Simulation summary

At the DFT-PBE level, Mn2Fe4CdPb (R-3m, no. 166) shows a heat of formation of 0.45 eV/atom.

At the DFT (r2SCAN) level, W3NbGeSi7 (Cm, no. 8) shows a heat of formation of -0.29 eV/atom.

At the DFT (r2SCAN) level, Cd6SSe3Te2 (P3m1, no. 156) shows a heat of formation of -0.67 eV/atom.

According to LAK, RuO2 (Fm-3m) (remark: doubtful: it includes the strain energy of another functional's geometry) has a heat of formation of -1.19 eV/atom. When RuO2 (P42/mnm) is measured, the formation enthalpy is -72.8 kcal/mol, or -1.05 eV/atom (298 K).

At the DFT-PBEsol level, AgWP2Se6 (C2) (remark: doubtful: it includes the strain energy of another functional's geometry) shows a heat of formation of -0.04 eV/atom.

At the MACE-MPA-0 (machine-learned potential) level, HfZr3Se8 (Cmmm) shows a heat of formation of -1.05 eV/atom.

According to PET-OMAD-S+D3(BJ) (machine-learned potential), Zr3Si3N8 (C2) has a heat of formation of -1.35 eV/atom.

At the PET-OMAD-S (machine-learned potential) level, CsRbLi4Br6 (C2/m, no. 12) shows a heat of formation of -1.73 eV/atom.

According to optB88-vdW, B2Te5 (I4/m, no. 87) (remark: doubtful: it includes the strain energy of another functional's geometry) has a heat of formation of 0.22 eV/atom.

According to DFT-PBE, ordered AlP0.25As0.75 (P3m1, no. 156) has a heat of formation of -0.51 eV/atom.

At the DFT-PBEsol level, CuPt-ordered In2AsSb (R3m) shows a heat of formation of -0.11 eV/atom.

According to PET-OMat-S (machine-learned potential), ordered WSe0.5Te1.5 (P-6m2, no. 187) (P3m1 ordered phase, 0% dissimilar pairs) (remark: doubtful: it includes the strain energy of another functional's geometry) has a heat of formation of -0.16 eV/atom.

At the DFT-PBEsol level, MnPb3Se2Te2 (Pm) (remark: not the ground state) shows a heat of formation of -0.30 eV/atom.

At the DFT (LDA) level, PtN6H12O4 (C2/m) (remark: doubtful: it includes the strain energy of another functional's geometry) shows a heat of formation of -0.75 eV/atom.

At the DFT-PBE level, ordered MnHg0.5Cd0.5 (Fm-3m, no. 225) shows a heat of formation of 0.27 eV/atom.

At the MACE-MPA-0 (machine-learned potential) level, Ti3Ta3Al2C4 (P3m1, no. 156) shows a heat of formation of -0.75 eV/atom.

According to DFT-PBEsol, NaAgClI (P4/mmm, no. 123) has a heat of formation of -1.00 eV/atom.

At the DFT-PBEsol level, ordered PbS0.25Se0.75 (Imma, no. 74) shows a heat of formation of -0.58 eV/atom.

According to DFT-PBE, Na2CoFeF6 (C2/m, no. 12) has a heat of formation of -2.18 eV/atom.

At the SevenNet-0 (machine-learned potential) level, MgCdSi (I-4m2) shows a heat of formation of 0.25 eV/atom.

At the WC level, SnGe3Se8 (P-4) (remark: doubtful: it includes the strain energy of another functional's geometry) shows a heat of formation of -0.23 eV/atom.

At the PET-OMAD-S (machine-learned potential) level, CdAl2Se2Te2 (Ama2, no. 40) (C2 ordered phase, 50% dissimilar pairs) shows a heat of formation of -0.53 eV/atom.

According to MACE-MPA-0 (machine-learned potential), Hf2ZrTaO8 (Pmm2, no. 25) has a heat of formation of -3.39 eV/atom.

At the vdW-DF2 level, Ba2LaAg3O7 (Pmmm, no. 47) shows a heat of formation of -1.96 eV/atom.

According to r²SCAN+rVV10, AlBP2 (C2/m, no. 12) (remark: doubtful: it includes the strain energy of another functional's geometry) has a heat of formation of -0.06 eV/atom.

According to revTPSS, Pb3Si4Ge7 (Cm, no. 8) (remark: doubtful: it includes the strain energy of another functional's geometry) has a heat of formation of 0.23 eV/atom.

At the PBE+D2 level, NbSbI (R3m, no. 160) (remark: doubtful: it includes the strain energy of another functional's geometry) shows a heat of formation of -0.09 eV/atom.

According to MACE-MPA-0 (machine-learned potential), CoNiSi4 (I4_1/amd, no. 141) has a heat of formation of -0.45 eV/atom.

At the DFT (r2SCAN) level, HfVN2 (P-6m2) (remark: doubtful: it includes the strain energy of another functional's geometry) shows a heat of formation of -1.47 eV/atom.

At the revPBE level, ZrTi2CoSi4 (Pm, no. 6) shows a heat of formation of -0.55 eV/atom.

At the SCAN level, ordered PtRuGe0.5Si1.5 (Pm, no. 6) (remark: doubtful: it includes the strain energy of another functional's geometry) shows a heat of formation of -0.69 eV/atom.

At the PET-MAD-S 1.6 (machine-learned potential) level, ordered W1.5Mo1.5BP (Amm2, no. 38) shows a heat of formation of -0.23 eV/atom.